HSE predicts that Br₁₂Ca₄CsLi₃ (Im3̄, cubic) has a theoretical band gap of 5.79 eV.

r2SCAN+rVV10 predicts that La₂STe₂ (Ibam, orthorhombic) has an energy above hull of 70 meV/atom, a cohesive energy of 5.35 eV/atom, a density of 5.64 g/cm³ and a formation energy with spin-orbit coupling of -2.040 eV/atom.